{"formula": "ScRh3B4", "sg": "P63/m", "xc": "PBEsol", "D(E) averaged from about 0.4 eV below to about 0.4 eV above E_F [states/eV per atom]": 0.183}
{"formula": "CuInAl4O8", "sg": "F-43m", "case": "neutral Al vacancy, 28-atom cell, from the pure elements", "xc": "r²SCAN", "formation enthalpy [eV]": 7.6}
{"formula": "Ti2WAl", "sg": "P4/mmm", "case": "(110) surface, 6.8 Å film", "xc": "r²SCAN", "D(E) averaged from about 0.2 eV below to about 0.2 eV above E_F [states/eV per atom]": 1.161}
{"formula": "Al₂PdPtLa(100)", "sg": "P4/nmm, no. 129", "case": "d_slab = 8.7 Å", "xc": "HSE12s", "remark": "doubtful: it includes the strain energy of another functional's geometry", "γ_surf [J/m^2]": 1.3}
{"formula": "TmSeO₃Cl(010)", "sg": "Pnma, no. 62", "case": "d_slab = 10.3 Å", "xc": "PBEsol", "E_vac − E_CBM [eV]": 6.7}
{"formula": "SnMgSi₂O₆", "sg": "C2/c, no. 15", "case": "neutral Mg-on-Sn antisite, relative to the pure elements, supercell of 60 atoms", "xc": "r²SCAN+D3(BJ)-ATM", "formation enthalpy [eV]": -2.8}
{"formula": "AlGaN₂(100)", "sg": "Pca2₁, no. 29", "case": "d_slab = 8.2 Å", "xc": "PBEsol", "γ_surf [J/m^2]": 2.0}
{"formula": "HfZr7N4", "sg": "P3m1", "xc": "PET-OMAD-S (machine-learned potential)", "V/N [A^3/atom]": 16}
{"formula": "A15 Nb3Sn", "sg": "Pm-3n", "case": "Pd substituting for Sn, 1 in 8", "xc": "PBEsol", "ΔE_sub [eV]": 0.5}
{"formula": "PtSrO₃(10-11)", "sg": "R-3, no. 148", "case": "d_slab = 9.2 Å", "xc": "HSE06", "nearest-neighbor distance averaged over all atoms [Å]": 2.010, "slab thickness between the outermost nuclei [Å]": 9.383, "shortest interatomic distance [Å]": 1.800}
{"formula": "Sn₆SiO₈", "sg": "I-4m2, no. 119", "case": "Zn-on-Sn substitution, 1 out of 12", "xc": "HSE06", "calculated widest gap in the density of states around E_F [eV]": 1.987, "calculated energy gap between occupied and unoccupied states [eV]": 1.987}
{"formula": "SrSnS3", "sg": "R-3", "case": "(11-20) surface, 6.8 Å film", "xc": "HSEsol", "E_vac − E_CBM [eV]": 4.3}